Calculations on rhombohedral Mg1 S2 Sc1 (R-3m, #166) with GGA-PBEsol yield a direction-averaged resistivity scaling figure of merit (ρ_0λ) of 15.54 10⁻¹⁶ Ω m², an ab-plane ρ × λ of 12.48 10⁻¹⁶ Ω m², a ρλ along the c-axis of 30.50 10⁻¹⁶ Ω m², a Poisson's ratio ν_H in the Hill approximation of 0.239, an aggregate compressional wave velocity V_P of 7.218 km s⁻¹ and an aggregate shear-wave velocity V_S of 4.225 km s⁻¹.

Calculations on tetragonal Al2 Ta1 Zn1 (I4/mmm, #139) with GGA-PBEsol yield a direction-averaged resistivity scaling figure of merit (ρ_0λ) of 15.18 10⁻¹⁶ Ω m², an ab-plane ρ × λ of 14.80 10⁻¹⁶ Ω m², a ρλ along the c-axis of 16.00 10⁻¹⁶ Ω m², a Poisson's ratio ν_H in the Hill approximation of 0.234, an aggregate compressional wave velocity V_P of 5.691 km s⁻¹ and an aggregate shear-wave velocity V_S of 3.354 km s⁻¹.

With GGA-PBEsol, we obtain for tetragonal Ag1 Cu1 Pd1 Zn1 (P4mm, #99) a direction-averaged resistivity scaling figure of merit (ρ_0λ) of 9.109 10⁻¹⁶ Ω m², an ab-plane ρ × λ of 8.870 10⁻¹⁶ Ω m², a ρλ along the c-axis of 9.626 10⁻¹⁶ Ω m² and a Poisson's ratio ν_H in the Hill approximation of 0.394.

Calculations on rhombohedral Ag1 Au1 La1 Zn1 (R3m, #160) with GGA-PBEsol yield a direction-averaged resistivity scaling figure of merit (ρ_0λ) of 11.59 10⁻¹⁶ Ω m², an ab-plane ρ × λ of 9.188 10⁻¹⁶ Ω m², a ρλ along the c-axis of 24.33 10⁻¹⁶ Ω m², a Poisson's ratio ν_H in the Hill approximation of 0.386, an aggregate compressional wave velocity V_P of 3.244 km s⁻¹ and an aggregate shear-wave velocity V_S of 1.397 km s⁻¹.